With vdW-DF3-opt2, we obtain for a neutral selenium self-interstitial (Se_i) in trigonal La3Se2S in P-3m1, no. 164 (24-atom supercell) a density of states within about 0.4 eV of the Fermi level of 0.498 states/eV per atom.

With PBEsol, we obtain for a neutral iridium antisite on the magnesium site (Ir_Mg) (site 1 of 3) in orthorhombic CaMg4Ir in Pmma, no. 51 (24-atom supercell) a density of states within about 0.4 eV of the Fermi level of 0.544 states/eV per atom.

With PBEsol, we obtain for orthorhombic TiCo in Pnma, no. 62 a density of states within about 0.4 eV of the Fermi level of 0.850 states/eV per atom.

Calculations on trigonal Nb2Pt2S7Br in P3m1, no. 156 (dopant pair: middle) with TPSS (remark: doubtful: the average over energy may be far from the value at the Fermi level itself, and can even change the other way) yield a density of states within about 0.4 eV of the Fermi level of 0.399 states/eV per atom.

With HISS, we obtain for a neutral nitrogen-site vacancy (V_N) in orthorhombic Ta4Ga2N in Pbam, no. 55 (28-atom supercell) a density of states within about 0.4 eV of the Fermi level of 0.337 states/eV per atom.

Calculations on tetragonal FeAlGe in P42/mmc, no. 131 with r2SCAN yield a density of states within about 0.4 eV of the Fermi level of 0.606 states/eV per atom.

Calculations on hexagonal Mn5Si3 in P63/mcm, no. 193 with HSE06 yield a density of states within about 0.4 eV of the Fermi level of 0.305 states/eV per atom.

With r2SCAN, we obtain for a phosphorus substitutional on selenium (P_Se) (next to 1 Mo and 2 Ti) in orthorhombic TiMo2NbSe8 in Pmm2, no. 25 (substitution level 1/16) a density of states within about 0.4 eV of the Fermi level of 0.447 states/eV per atom.